{"compound": "bare silicon (100) with p(2×2) dimer buckling", "system": "one impact of a neutral 25 eV Kr atom, normal incidence, aimed 0.1 Å from the topmost Si atom, impact parameters 0.10 Å to top-layer Si and 1.82 Å to Si lying 1.4 Å below the top, slab temperature 0 K, depth measured from the topmost host atom (negative above it)", "method": "r2SCAN molecular dynamics", "remark": "one trajectory, not a mean", "distance from the projectile to its nearest atom (at 1.3 fs) [Å]": 3.91, "distance from the projectile to its nearest atom (at 9.9 fs) [Å]": 3.26, "distance from the projectile to its nearest atom (at 18.5 fs) [Å]": 2.63, "distance from the projectile to its nearest atom (at 27.4 fs) [Å]": 2.08, "distance from the projectile to its nearest atom (at 37.3 fs) [Å]": 1.80, "distance from the projectile to its nearest atom (at 51.5 fs) [Å]": 2.37}
{"compound": "(100) face of TiN with no adsorbed species", "system": "one impact of a neutral 5 eV H atom, θ = 0°, impact parameters 1.08 Å to the topmost N and 1.12 Å to Ti 0.2 Å below the top, T = 0 K, depth z positive into the slab from the highest host atom, z < 0 above it", "method": "r2SCAN molecular dynamics", "remark": "one trajectory, not a mean; leaves out the loss to the electrons, which may be larger", "distance from the projectile to its nearest atom (at 13 fs) [Å]": 1.09, "distance from the projectile to its nearest atom (at 15.2 fs) [Å]": 0.94, "distance from the projectile to its nearest atom (at 19.7 fs) [Å]": 1.51, "distance from the projectile to its nearest atom (at 22 fs) [Å]": 2.04, "distance from the projectile to its nearest atom (at 24.3 fs) [Å]": 2.62, "distance from the projectile to its nearest atom (at 28.9 fs) [Å]": 3.82}
{"compound": "clean Mo(110)", "system": "one impact of a neutral 75 eV Ar atom, incident perpendicular to a 0 K slab, targeted 0.1 Å from the middle of the widest opening between the top atoms, undeflected path passing 1.56 Å from one top Mo atom and 1.72 Å from another, depths positive below and negative above the uppermost host atom", "method": "r2SCAN molecular dynamics", "remark": "one trajectory, not a mean", "distance from the projectile to its nearest atom (at 0.7 fs) [Å]": 4.22, "distance from the projectile to its nearest atom (at 4.1 fs) [Å]": 3.62, "distance from the projectile to its nearest atom (at 7.5 fs) [Å]": 3.05, "distance from the projectile to its nearest atom (at 10.9 fs) [Å]": 2.51, "distance from the projectile to its nearest atom (at 14.4 fs) [Å]": 2.05, "distance from the projectile to its nearest atom (at 18.1 fs) [Å]": 1.72}
{"compound": "reconstructed F-terminated amorphous Al2O3", "system": "one impact of a neutral 5 eV H atom, perpendicular impact on a slab at 0 K, lateral offsets of 1.32 Å from F lying 0.7 Å above the uppermost host atom and 1.45 Å from Al lying 0.5 Å below it, depth positive below that atom", "method": "r2SCAN molecular dynamics", "remark": "one trajectory, not a mean; a learned potential made the glass", "distance from the projectile to its nearest atom (at 0.3 fs) [Å]": 2.85, "distance from the projectile to its nearest atom (at 2.3 fs) [Å]": 2.31, "distance from the projectile to its nearest atom (at 4.4 fs) [Å]": 1.83, "distance from the projectile to its nearest atom (at 6.4 fs) [Å]": 1.50, "distance from the projectile to its nearest atom (at 8.6 fs) [Å]": 1.43, "distance from the projectile to its nearest atom (at 10.8 fs) [Å]": 1.50}